First-principles data

At the PET-OMat-S (machine-learned potential) level, MgLu2GeO6 (R-3) shows an elastic stiffness constant C44 of 64.70 GPa, a Poisson's ratio (Hill) of 0.234, a polycrystalline longitudinal elastic wave velocity v_l of 5.304 km s⁻¹, a transverse acoustic velocity v_T in polycrystalline form of 3.127 km s⁻¹ and an elastic Debye temperature θ_D of 459.8 K. According to MACE-MPA-0 (machine-learned potential), Zr2CSb (P63/mmc) has an elastic stiffness constant C44 of 87.99 GPa, a Poisson's ratio (Hill) of 0.304, a polycrystalline longitudinal elastic wave velocity v_l of 5.840 km s⁻¹, a transverse acoustic velocity v_T in polycrystalline form of 3.102 km s⁻¹ and an elastic Debye temperature θ_D of 395.1 K. At the PET-MAD-S 1.6 (machine-learned potential) level, KRb2Ag3Sb2 (#166) shows an elastic stiffness constant C44 of 7.48 GPa, a maximum zone-centre vibrational frequency of the computational cell of 195.3 1/cm, an energy of mixing ΔE_mix (reference states: K3Ag3Sb2 and Rb3Ag3Sb2, both in space group R-3m) of 17.58 meV atom⁻¹, a Poisson's ratio (Hill) of 0.363, a polycrystalline longitudinal elastic wave velocity v_l of 2.286 km s⁻¹ and a transverse acoustic velocity v_T in polycrystalline form of 1.060 km s⁻¹. According to SevenNet-l3i5 (machine-learned potential), PdInSb (#156) (remark: doubtful: it relaxed to a cell whose proportions differ from the given one's by over 8%) has an elastic stiffness constant C44 of 16.84 GPa, a Poisson's ratio (Hill) of 0.464, a polycrystalline longitudinal elastic wave velocity v_l of 3.245 km s⁻¹, a transverse acoustic velocity v_T in polycrystalline form of 0.845 km s⁻¹ and an elastic Debye temperature θ_D of 100.2 K. At the HSE06 level, LaSc2Zn (P4mm) shows an elastic stiffness constant C44 of 34.94 GPa. At the MACE-MPA-0 (machine-learned potential) level, PbSi6C (P-42m) (remark: doubtful: it relaxed to a cell whose proportions differ from the given one's by over 8%) shows an elastic stiffness constant C44 of 24.28 GPa, a Poisson's ratio (Hill) of 0.379, a polycrystalline longitudinal elastic wave velocity v_l of 4.979 km s⁻¹, a transverse acoustic velocity v_T in polycrystalline form of 2.200 km s⁻¹ and an elastic Debye temperature θ_D of 276.5 K. At the PET-OMat-S+D3(BJ) (machine-learned potential) level, CsCuTe (#194) shows an elastic stiffness constant C44 of 14.74 GPa, a Poisson's ratio (Hill) of 0.236, a polycrystalline longitudinal elastic wave velocity v_l of 3.163 km s⁻¹, a transverse acoustic velocity v_T in polycrystalline form of 1.859 km s⁻¹ and an elastic Debye temperature θ_D of 192.2 K. At the PBEsol+D3(BJ) level, RbICl2 (#194) shows an elastic stiffness constant C44 of -1.69 GPa.